GGA-PBEsol gives Au2In3Ag (P-4m2) a density of states within about 0.2 eV of the Fermi level of 0.363 states/eV per atom, a Drude plasma energy (mean over directions) of 7.201 eV, a Drude plasma energy (in the basal plane) of 7.360 eV, a Drude plasma energy (along c) of 6.873 eV, a resistivity times mean free path, ρλ (mean over directions) of 10.93 10⁻¹⁶ Ω m² and a resistivity times mean free path, ρλ (in the basal plane) of 10.57 10⁻¹⁶ Ω m².
mBEEF gives GeInLa (No. 12) a density of states within about 0.2 eV of the Fermi level of 0.460 states/eV per atom.
WC gives AlZr2 (No. 140) (under uniaxial strain of +4.5% in the [100] direction) a density of states within about 0.2 eV of the Fermi level of 1.241 states/eV per atom.
r2SCAN+SOC gives Si2Y3 (No. 127) (fixed Sc3Si2 cell) a density of states within about 0.2 eV of the Fermi level of 0.729 states/eV per atom.